Computed values

According to binary-encounter-Bethe (BEB) theory on G0W0 levels//ωB97X-D3(BJ), gaseous CFI3 (name: fluorotriiodomethane) (remark: not checked against measurements) has a total electron-impact ionization cross section at 70 eV of 18.5 Å², a total electron-impact ionization cross section at 100 eV of 17.3 Å², a total electron-impact ionization cross section at 200 eV of 13.0 Å², a total electron-impact ionization cross section at 500 eV of 7.32 Å² and a total electron-impact ionization cross section at 1000 eV of 4.37 Å².
According to binary-encounter-Bethe (BEB) theory on G0W0 levels//ωB97X-D3(BJ), gaseous AlMe3(py) (name: trimethyl(pyridine)aluminium) (remark: not checked against measurements) has a total electron-impact ionization cross section at 70 eV of 26.8 Å², a total electron-impact ionization cross section at 100 eV of 25.7 Å², a total electron-impact ionization cross section at 200 eV of 20.0 Å², a total electron-impact ionization cross section at 500 eV of 11.6 Å² and a total electron-impact ionization cross section at 1000 eV of 6.96 Å².
At the binary-encounter-Bethe (BEB) theory on G0W0 levels//ωB97X-D3(BJ) level, gaseous Rh(PF3)2 (name: bis(trifluorophosphine)rhodium) (remark: not checked against measurements) shows a total electron-impact ionization cross section at 70 eV of 18.2 Å², a total electron-impact ionization cross section at 100 eV of 18.8 Å², a total electron-impact ionization cross section at 200 eV of 16.5 Å², a total electron-impact ionization cross section at 500 eV of 10.5 Å² and a total electron-impact ionization cross section at 1000 eV of 6.63 Å².
At the binary-encounter-Bethe (BEB) theory on G0W0 levels//ωB97X-D3(BJ) level, gaseous MoCl5(NMe3) (name: pentachloro(trimethylamine)molybdenum) (remark: not checked against measurements) shows a total electron-impact ionization cross section at 70 eV of 34.3 Å², a total electron-impact ionization cross section at 100 eV of 33.0 Å², a total electron-impact ionization cross section at 200 eV of 25.7 Å², a total electron-impact ionization cross section at 500 eV of 14.8 Å² and a total electron-impact ionization cross section at 1000 eV of 8.90 Å².
According to binary-encounter-Bethe (BEB) theory on G0W0 levels//ωB97X-D3(BJ), gaseous CpH (name: cyclopentadiene) (remark: not checked against measurements) has a total electron-impact ionization cross section at 70 eV of 12.4 Å², a total electron-impact ionization cross section at 100 eV of 12.0 Å², a total electron-impact ionization cross section at 200 eV of 9.42 Å², a total electron-impact ionization cross section at 500 eV of 5.48 Å² and a total electron-impact ionization cross section at 1000 eV of 3.31 Å².
At the binary-encounter-Bethe (BEB) theory on G0W0 levels//ωB97X-D3(BJ) level, gaseous Rh(O2CH) (name: (formato)rhodium) (remark: not checked against measurements) shows a total electron-impact ionization cross section at 70 eV of 12.3 Å², a total electron-impact ionization cross section at 100 eV of 12.3 Å², a total electron-impact ionization cross section at 200 eV of 10.3 Å², a total electron-impact ionization cross section at 500 eV of 6.35 Å² and a total electron-impact ionization cross section at 1000 eV of 3.93 Å².
At the binary-encounter-Bethe (BEB) theory on G0W0 levels//ωB97X-D3(BJ) level, gaseous WF3Cl (name: chlorotrifluorotungsten) (remark: not checked against measurements; a ground state's spin is unsure) shows a total electron-impact ionization cross section at 70 eV of 10.8 Å², a total electron-impact ionization cross section at 100 eV of 11.1 Å², a total electron-impact ionization cross section at 200 eV of 9.52 Å², a total electron-impact ionization cross section at 500 eV of 5.99 Å² and a total electron-impact ionization cross section at 1000 eV of 3.74 Å².
According to binary-encounter-Bethe (BEB) theory on G0W0 levels//ωB97X-D3(BJ), gaseous Si(SiH3)F2 (name: difluoro(silyl)silicon) (remark: not checked against measurements) has a total electron-impact ionization cross section at 70 eV of 9.31 Å², a total electron-impact ionization cross section at 100 eV of 9.16 Å², a total electron-impact ionization cross section at 200 eV of 7.45 Å², a total electron-impact ionization cross section at 500 eV of 4.49 Å² and a total electron-impact ionization cross section at 1000 eV of 2.76 Å².
At the binary-encounter-Bethe (BEB) theory on G0W0 levels//ωB97X-D3(BJ) level, gaseous GeMe3(tBu) (name: (tert-butyl)trimethylgermane) (remark: not checked against measurements) shows a total electron-impact ionization cross section at 70 eV of 25.6 Å², a total electron-impact ionization cross section at 100 eV of 24.5 Å², a total electron-impact ionization cross section at 200 eV of 19.0 Å², a total electron-impact ionization cross section at 500 eV of 10.9 Å² and a total electron-impact ionization cross section at 1000 eV of 6.54 Å².
At the binary-encounter-Bethe (BEB) theory on G0W0 levels//ωB97X-D3(BJ) level, gaseous TaCl4(Me-amd) (name: tetrachloro(N,N'-dimethylacetamidinato)tantalum) (remark: not checked against measurements) shows a total electron-impact ionization cross section at 70 eV of 33.8 Å², a total electron-impact ionization cross section at 100 eV of 32.6 Å², a total electron-impact ionization cross section at 200 eV of 25.5 Å², a total electron-impact ionization cross section at 500 eV of 14.8 Å² and a total electron-impact ionization cross section at 1000 eV of 8.91 Å².
According to binary-encounter-Bethe (BEB) theory on G0W0 levels//ωB97X-D3(BJ), gaseous TiFCl2 (name: dichlorofluorotitanium) (remark: not checked against measurements) has a total electron-impact ionization cross section at 70 eV of 11.1 Å², a total electron-impact ionization cross section at 100 eV of 10.9 Å², a total electron-impact ionization cross section at 200 eV of 8.87 Å², a total electron-impact ionization cross section at 500 eV of 5.33 Å² and a total electron-impact ionization cross section at 1000 eV of 3.27 Å².
At the binary-encounter-Bethe (BEB) theory on G0W0 levels//ωB97X-D3(BJ) level, gaseous IrCl(CO)3 (name: tricarbonylchloroiridium) (remark: not checked against measurements) shows a total electron-impact ionization cross section at 70 eV of 18.5 Å², a total electron-impact ionization cross section at 100 eV of 18.3 Å², a total electron-impact ionization cross section at 200 eV of 15.1 Å², a total electron-impact ionization cross section at 500 eV of 9.13 Å² and a total electron-impact ionization cross section at 1000 eV of 5.61 Å².